Formula, Symmetry, Functional, Result
nickel ultraphosphate, P21/c, r2SCAN+U, calculated band-gap energy 4.94 eV
Ag2 Br8 Nb1 Rb1, P-1, r2SCAN+rVV10 shifted to the HSE06 gap, static refractive index n(0) 2.53; optical dielectric constant 6.42; n at 589 nm 2.42; long-wavelength birefringence 0.530; birefringence (λ = 589 nm) 0.774; photon energy hν at the 1 per micron onset of direct absorption 0.75 eV
Ag1 Ce1 Li1 Se3, P21/m, DFT (r2SCAN), electron effective mass along an axis tilted 5 degrees from [101] 31 m0; electron effective mass along the b axis 34 m0
Al2 Pd1 Ta1, P4/mmm, DFT (r2SCAN), volume-normalized absorption cross section of a small nanosphere in water (400–700 nm) 13 μm²/μm³; volume-normalized absorption cross section of a small nanosphere in water (700–1350 nm) 4.9 μm²/μm³